Computed values

When the (110) surface of Ir3CoSi2 (Pmc21) (6.9 Å film) is calculated with HSE06 hybrid DFT, the density of states N(E) averaged over approximately E_F ± 0.2 eV is 0.333 states/eV per atom, the spin polarization ratio near the Fermi energy is 1.38 % and the highest spin moment of any atom is 2.131 μB. When Li2RaGeSe4 (I-42m) is calculated with N12-SX, the calculated minimum direct band gap is 2.505 eV. When La2Ir2Ga3 (C2/m) is calculated with PET-OMAD-S (machine-learned potential), the shear modulus (VRH average) is 31.94 GPa, the Young's modulus E in the Hill approximation is 86.85 GPa, the frequency of the highest optical mode at Γ in the computed cell is 235.4 cm^-1, the ν_H is 0.359, the v_L (polycrystal) is 3.762 km/s and the transverse elastic wave velocity in the polycrystal is 1.762 km/s. We ran HSE06 hybrid DFT on a (0001) thin film of Au2Ag3 (~12 Å thick ({111} of the parent cubic lattice)) (remark: doubtful) and found that its vacuum work function is 4.6 eV. We ran HSE06+D3(BJ) on ZrTiSe2S2 (P2/m) and found that its calculated band gap is 0.7 eV. When Al at the Mo position (Al_{Mo}) in D019 MoCo3 (substitution level 1/6) is calculated with r2SCAN meta-GGA, the density of states N(E) averaged over approximately E_F ± 0.4 eV is 0.766 states/eV per atom, the spin polarization ratio near the Fermi energy is -21.51 %, the total magnetic moment per cell is 9.075 μB and the highest spin moment of any atom is 0.788 μB. When a neutral Sn-on-Si antisite (site 2 of 2) in SnSi2Ge3 (P21) (24-atom cell, from the pure elements) is calculated with r2SCAN meta-GGA, the defect formation enthalpy ΔH_f is 0.2 eV. When Nb at the Co position (Nb_{Co}) in L12 VCo3 (8.33% Nb doping) is calculated with HSE06 hybrid DFT, the density of states N(E) averaged over approximately E_F ± 0.4 eV is 0.497 states/eV per atom. When Zr at the W position (Zr_{W}) (site 5 of 6) in Ta3W12Mo (C2/m) (substitution level 1/36) is calculated with r2SCAN+D3(BJ)+SOC (remark: doubtful: it includes the strain energy of another functional's geometry), the substitution energy E_sub is 0.9 eV. We ran r2SCAN meta-GGA on Pb at the Nb position (Pb_{Nb}) in B1 NbC (substitution level 1/16) and found that its density of states N(E) averaged over approximately E_F ± 0.4 eV is 0.354 states/eV per atom. We ran DFT (PBEsol) on the (010) surface of InAuZrTe3 (P21/m) (4.1 Å film) and found that its surface energy γ is 0.3 J m⁻². We ran PET-OMAD-S (machine-learned potential) on AlGa7B16 (P6/mmm) and found that its atomic volume is 10 Å³/atom. When a neutral Cl interstitial in Na2ScTlCl6 (R3) (40-atom cell) is calculated with r2SCAN meta-GGA, the largest displacement of a host atom is 2.831 angstrom. We ran HSEsol on Pb at the Zr position (Pb_{Zr}) in Hf2ZrNbN4 (P-6m2) (substitution level 1/4) and found that its density of states N(E) averaged over approximately E_F ± 0.4 eV is 0.248 states/eV per atom. When a sheet of HfS3 is calculated with r2SCAN meta-GGA, the ionisation energy is 6.2 eV. We ran HSE06 hybrid DFT on the neutral P self-interstitial (P_{i}) in Al6BP7 (R3m) (42-atom supercell) and found that its calculated max. energy gap near E_F is 0.500 eV and its calculated occupied-unoccupied gap is 0.000 eV. When Fe at the Cu position (Fe_{Cu}) in delafossite CuAlO2 (R-3m) (25% Fe doping) is calculated with PBEsol+SOC, the total magnetic moment per cell is 2.998 μB, the highest spin moment of any atom is 2.832 μB and the magnitude of the largest atomic orbital magnetic moment is 0.272 μB. We ran HSE12s on the (001) facet of Ag2CuIn4 (C2/m) (film 16.2 angstroms in thickness) and found that its vacuum work function is 4.1 eV. When a neutral Ti-on-Cr antisite in Ti2CrMoC4 (P-1) (32-atom cell) is calculated with r2SCAN+rVV10, the density of states N(E) averaged over approximately E_F ± 0.4 eV is 0.289 states/eV per atom, the spin polarization ratio near the Fermi energy is -4.19 %, the total magnetic moment per cell is 2.102 μB and the highest spin moment of any atom is 2.039 μB. When the (11-20) facet of Zr2GaC (P6_3/mmc) (film 8.2 angstroms in thickness) is calculated with DFT (PBEsol), the nearest-neighbor distance averaged over all atoms is 2.291 angstrom, the separation of the film's two opposite outermost atomic planes is 6.473 angstrom and the smallest interatomic separation is 2.157 angstrom. When Mg4Zn3 (P6/mmm) is calculated with DFT (PBEsol), the density of states N(E) averaged over approximately E_F ± 0.4 eV is 0.329 states/eV per atom. When a neutral Br-on-Ge antisite in Cs2GeBr6 (Fm-3m) (36-atom cell) is calculated with HSE06 hybrid DFT, the calculated max. energy gap near E_F is 1.027 eV, the calculated occupied-unoccupied gap is 1.027 eV, the total magnetic moment per cell is 1 μB and the highest spin moment of any atom is 0.367 μB. We ran r2SCAN+rVV10 on LaY5Ir2O14 (C2/m) (remark: doubtful: it includes the strain energy of another functional's geometry) and found that its E_form is -3.0 eV/atom. We ran r2SCAN meta-GGA on neutral Na on the Ag site (Na_{Ag}) in Na4Ag2PSb (Amm2) (pure-element reservoirs, 32-atom supercell) and found that its defect formation enthalpy ΔH_f is 0.3 eV.